Formula & Space group & Method & Result \\
\hline
Au2Mg3 & I4/mmm & r2SCAN meta-GGA & absorption of a small sphere in water (400 to 700 nm) 11 μm²/μm³; absorption of a small sphere in water (700 to 1350 nm) 2.2 μm²/μm³ \\
EuSnF7 & P21 & r2SCAN meta-GGA & magnetisation 0.50 T \\
LaCsSiS4 & P21/m & r2SCAN+rVV10 & electron effective mass 1.60 electron masses \\
GaRuCoTa & F-43m & r2SCAN meta-GGA & electrons per atom (filled shells, Ga 4s) 1.1; band centre from the Fermi level (filled shells, Ga 4s) -7.96 eV; electrons per atom (filled shells, Ga 4p) 2.5; band centre from the Fermi level (filled shells, Ga 4p) -4.04 eV \\
NbFrS4 & C2/c & r2SCAN+rVV10 & volume 33.6 Å³ per atom \\
LaNiIrGa2 & P4/nmm & r2SCAN meta-GGA & absorption of a small sphere in water (400 to 700 nm) 17 μm²/μm³; absorption of a small sphere in water (700 to 1350 nm) 5.7 μm²/μm³ \\
BrF4·2HF & Pc & r2SCAN+rVV10 & formation energy -1.24 eV per atom \\
CuCs3Br5 & Ibam & r2SCAN+rVV10 & calculated band gap 0.40 eV \\